Computed values

## monoclinic ZrO<sub>2</sub>, substitutional La on the Zr site complexed with an O-site vacancy, charge +2, spin 1/2, on the O site with 3 Zr at a mean 2.09 Å, about C1 symmetry, nucleus: Zr with 7 O at 2.04 to 2.25 Å, 2.21 Å from the atom with the most spin
HSE06 hybrid DFT results
remark: the isotropic part is numerically unsure by about 3 MHz; the isotropic part lacks core polarization
⁹¹Zr principal hyperfine coupling constant of smallest magnitude: 8.01 MHz
zirconium-91 principal hyperfine coupling (intermediate in magnitude): 8.52 MHz
largest-magnitude principal value of the ⁹¹Zr hyperfine tensor: 9.95 MHz

## ordered Hf<sub>0.5</sub>Zr<sub>0.5</sub>O<sub>2</sub> in No. 7, substitutional W on the Hf site complexed with substitutional Y on the Zr site, polar orthorhombic phase, Hf and Zr in alternate (001) planes, charge -1, spin 1, about C1 symmetry, nucleus: Zr with 7 O at 2.04 to 2.25 Å, 3.44 Å from the atom with the most spin
HSE06 hybrid DFT results
remark: hardly checked against measurements for such a metal; the isotropic part is numerically unsure by about 3 MHz; the isotropic part lacks core polarization
⁹¹Zr principal hyperfine coupling constant of smallest magnitude: -5.80 MHz
zirconium-91 principal hyperfine coupling (intermediate in magnitude): -6.38 MHz
largest-magnitude principal value of the ⁹¹Zr hyperfine tensor: -7.11 MHz

## ZrSiO<sub>4</sub> in No. 141, substitutional Al on the Si site complexed with an O-site vacancy, charge 0, spin 1/2, about Cs symmetry, nucleus: Zr with 7 O at 2.09 to 2.23 Å, 3.07 Å from the atom with the most spin
HSE06 hybrid DFT results
remark: the isotropic part is numerically unsure by about 3 MHz; the isotropic part lacks core polarization
⁹¹Zr principal hyperfine coupling constant of smallest magnitude: 1.92 MHz
zirconium-91 principal hyperfine coupling (intermediate in magnitude): 4.78 MHz
largest-magnitude principal value of the ⁹¹Zr hyperfine tensor: -14.9 MHz